First-principles data

Compound	Symmetry	Case	Functional	Remark	Lowest principal elastic dipole moment at charge 0 (positive sign: defect expands the lattice) [eV]	Middle principal value of the elastic dipole tensor P_ij at q = 0 (positive = expands the crystal) [eV]	Maximum eigenvalue of the elastic dipole tensor P_ij for q = 0 (positive = expansive) [eV]
4H-SiC	-	O-Ti pair (OC–TiSi), lowest-energy structure taken separately for each charge	DFT-r2SCAN	the spin is unsure; not checked against measurements	0.6	2.5	22.8
alpha-Al2O3	R-3c	Ge on Al's site next to a vacancy of Al, in its lowest form at each charge	DFT-HSE06	the spin is unsure; the supercell may bias an open shell's anisotropy; not checked against measurements	4.2	6.6	9.9